Computed values

[DFT (r2SCAN)] amorphous W2N with one tungsten atom removed, mean of the per-site values (remark: not checked against measurements; a learned potential made the glass; sites were chosen for an easy hop of the host's atom): activation barrier for an adjacent W atom to fill the vacancy = 1.68 eV